{"compound": "(100)-oriented HfMoN₂ surface", "space_group": "Pnma, #62", "system": "thickness t = 13.6 Å", "method": "BLYP", "work function φ [eV]": 3.74}
{"compound": "(110)-oriented V₅W₄Cr surface", "space_group": "P4/mmm, #123", "system": "thickness t = 8.5 Å", "method": "r²SCAN", "work function φ [eV]": 4.86}
{"compound": "(010)-oriented Sc₃SiTe₂ surface", "space_group": "C2/m, #12", "system": "thickness t = 18.0 Å", "method": "GGA-PBEsol", "work function φ [eV]": 3.81}
{"compound": "Ca3La4", "space_group": "I4/mmm", "system": "(101) surface, 7.4 Å film", "method": "BLYP", "work function φ [eV]": 1.38}
{"compound": "(110)-oriented CaLa₄Ag₅ surface", "space_group": "P4/mmm, #123", "system": "thickness t = 7.8 Å", "method": "HISS", "work function φ [eV]": 2.94}
{"compound": "Zr2N", "space_group": "I41/amd", "system": "(001) surface, 4.8 Å film", "method": "r2SCAN+SOC", "work function φ [eV]": 2.90}
{"compound": "(10-10)-oriented BaY₃Ru surface", "space_group": "P6₃/mmc, #194", "system": "thickness t = 6.7 Å", "method": "r²SCAN", "work function φ [eV]": 2.64}
{"compound": "TaNbAgS₄", "system": "two-dimensional (2D) nanosheet", "method": "optB88-vdW", "remark": "doubtful", "work function φ [eV]": 6.01}
{"compound": "Zr2TaSe6", "space_group": "C2/m", "system": "sheet, 2 layers", "method": "mBEEF", "work function φ [eV]": 5.28}
{"compound": "Te", "space_group": "Pm-3m", "system": "(001) surface, 9.5 Å film", "method": "r2SCAN+D3(BJ)+SOC", "work function φ [eV]": 4.44, "measured": "Te (P3121): work function = 4.73 eV (approximate, photoelectric threshold)"}
{"compound": "(0001)-oriented Pt₇Pd₂ surface", "space_group": "P-31m, #162", "system": "thickness t = 6.8 Å", "method": "HSE", "work function φ [eV]": 6.03}
{"compound": "LaBi2Sb2", "space_group": "Cmcm", "system": "(110) surface, 8.8 Å film", "method": "optPBE-vdW", "work function φ [eV]": 3.82}
{"compound": "(110)-oriented Sc₃In₂Te₆ surface", "space_group": "C2/m, #12", "system": "thickness t = 5.9 Å", "method": "GGA-PBEsol", "work function φ [eV]": 4.63}
{"compound": "(0001)-oriented CrPd₃Cu₃ surface", "space_group": "P6₃/m, #176", "system": "thickness t = 11.0 Å", "method": "GGA-PBEsol", "remark": "not the ground state", "work function φ [eV]": 4.98}
{"compound": "(001)-oriented AgSn₂Bi surface", "space_group": "P2₁/m, #11", "system": "thickness t = 11.1 Å", "method": "WC", "work function φ [eV]": 4.04}
{"compound": "(11-20)-oriented In₃Se surface", "space_group": "R-3m, #166", "system": "thickness t = 9.8 Å", "method": "vdW-DF3-opt1", "work function φ [eV]": 4.14}
{"compound": "Ti4Mo", "space_group": "I4/m", "system": "(100) surface, 3.6 Å film", "method": "r²SCAN", "work function φ [eV]": 3.63}
{"compound": "(100)-oriented SrScSb surface", "space_group": "P4/nmm, #129", "system": "thickness t = 6.8 Å", "method": "r2SCAN+SOC", "work function φ [eV]": 3.25}
{"compound": "(110)-oriented LiCu₂Si surface", "space_group": "Fm-3m, #225", "system": "thickness t = 4.0 Å", "method": "r²SCAN", "work function φ [eV]": 3.48}
{"compound": "(110)-oriented ordered Hf₁.₅Zr₀.₅Pd surface", "space_group": "P4mm, #99", "system": "thickness t = 4.6 Å", "method": "r²SCAN", "work function φ [eV]": 4.01}
{"compound": "(11-20)-oriented Hf₂InC surface", "space_group": "R3m, #160", "system": "thickness t = 8.2 Å", "method": "HSE12s", "work function φ [eV]": 3.35}
{"compound": "Sc6S5", "space_group": "C2/m", "system": "(110) surface, 15.5 Å film", "method": "HISS", "work function φ [eV]": 2.91}
{"compound": "(100)-oriented V₃C surface", "space_group": "Pmmn, #59", "system": "thickness t = 6.2 Å", "method": "GGA-PBEsol", "work function φ [eV]": 4.56}
{"compound": "(101)-oriented Cr₅Rh surface", "space_group": "P4/mmm, #123", "system": "thickness t = 10.8 Å", "method": "GGA-PBEsol", "remark": "doubtful", "work function φ [eV]": 4.06}
{"compound": "(001)-oriented YPo surface", "space_group": "Fm-3m, #225", "system": "thickness t = 6.2 Å", "method": "TM", "work function φ [eV]": 3.36}
{"compound": "(110)-oriented FePt₅Zn₄ surface", "space_group": "P4/mmm, #123", "system": "thickness t = 7.9 Å", "method": "r²SCAN", "work function φ [eV]": 4.76}
{"compound": "(010)-oriented TiCoP surface", "space_group": "Pnma, #62", "system": "thickness t = 3.5 Å", "method": "HSE", "work function φ [eV]": 4.38}
{"compound": "ScHfN2", "space_group": "P4/mmm", "system": "(110) surface, 11.2 Å film", "method": "HSE", "remark": "doubtful", "work function φ [eV]": 1.71}
{"compound": "Zr2TiRh3", "space_group": "Immm", "system": "(001) surface, 21.9 Å film", "method": "HSE", "work function φ [eV]": 3.99}
{"compound": "VSn2S4Se2", "space_group": "C2/m", "system": "sheet, 2 layers", "method": "rev-vdW-DF2", "work function φ [eV]": 5.95}
{"compound": "(100)-oriented SrAu₂Sn₂ surface", "space_group": "P4/nmm, #129", "system": "thickness t = 7.0 Å", "method": "rMS-RPBEl", "work function φ [eV]": 3.69}
{"compound": "(010)-oriented HfZr₃Nb surface", "space_group": "P-1, #2", "system": "thickness t = 7.0 Å", "method": "GGA-PBEsol", "work function φ [eV]": 3.80}